{"formula": "V2AlN", "sg": "P63/mmc", "xc": "r2SCAN+rVV10", "shear modulus of elasticity [GPa]": 135, "modulus of elasticity [GPa]": 321}
{"formula": "Bi₂S₂Se", "sg": "Pnma, #62", "case": "(100) face, slab: large", "xc": "the study of adsorption in HSE06 (starting from r2SCAN+rVV10's structures)", "E_ads of CO (HSE06) [eV]": -0.02}
{"formula": "ordered UGe₁.₅Si₁.₅", "sg": "Pmmm, #47", "xc": "r²SCAN", "mean atomic volume [Å3/atom]": 17.6}
{"formula": "clinoenstatite (magnesium metasilicate)", "sg": "P2₁/c, #14", "xc": "r²SCAN", "static relative permittivity": 6.9, "experimental value": "static permittivity = 6 (clinoenstatite)"}